First-principles data

Q: What does DFT-r2SCAN give for an H on metal at interstitial H (charge -1) in amorphous multicomponent oxide with In, Ga and Zn cations in a mole ratio of 3:1:2 (remark: such values missed their lab check, which had only other elements; a learned potential made the glass; some sites aren't minima in HSE06; some sites include a lasting rearrangement of the glass; most sites probably have a lower form)?
A: The size of the quadrupole coupling C_Q of ²H (mean over the 10 sites where it's bonded to 1 In and 1 Zn) is 0.051 MHz and the size of the quadrupole coupling C_Q of ²H (mean over the 3 sites where it's bonded to 2 Zn) is 0.064 MHz.

Task: estimate the HSE06 on r²SCAN geometries result for an H on metal at an O vacancy holding two H (charge +2) in amorphous multicomponent oxide with In, Ga and Zn cations in a mole ratio of 5:1:3 (remark: such values missed their lab check, which had only other elements; a learned potential made the glass; some sites include a lasting rearrangement of the glass).
Answer: size of the quadrupole coupling C_Q of ²H (mean over 6 sites) 0.053 MHz, size of the quadrupole coupling C_Q of ²H (lowest of 6 sites) 0.045 MHz, size of the quadrupole coupling C_Q of ²H (highest of 6 sites) 0.066 MHz and scatter (1σ) of the size of the quadrupole coupling C_Q of ²H (over 6 sites) 0.009 MHz